First-principles data

PBE gives Hf3NbN4 [#12] (+2.4% biaxial strain in the (010) plane) a calculated band gap of 0.00 eV. HSE06@PBE predicts that Al2AsSb [R3m] (+1.5% shear strain between [1-100] and [0001]) has a calculated band gap of 1.19 eV. PBE gives PtPd2NiGe4 [#6] (-1.5% uniaxial strain along [100], other dimensions held) a calculated band gap of 0.00 eV. PBEsol gives ErVC2 [#166] (on the lattice of ErNbC2) a calculated band gap of 0.00 eV. WC gives BaSrHf2O6 [#225] a calculated band gap of 3.59 eV. HSE06@PBE predicts that willemite-II Si3N4 (+1% biaxial strain in the (111) plane, other dimensions held) has a calculated band gap of 5.42 eV. Experimentally, unstrained Si3N4 (amorphous) has a band gap of 5.0 eV (298 K). PBEsol predicts that MgAgAs-type HoAuSn (+2% biaxial strain in the (001) plane) has a calculated band gap of 0.00 eV. PBE0@PBE gives a 2D slab of AuHO2 (+0.75% uniaxial strain along a shortest lattice vector) a calculated band gap of 3.71 eV.